HISS predicts that calcium gold zinc silicide (CaAuZn2Si) (I4mm) (-1.2% [100] uniaxial strain) (remark: without LO-TO splitting) has a highest phonon wavenumber at q = 0 (without LO–TO splitting) of 342 cm⁻¹.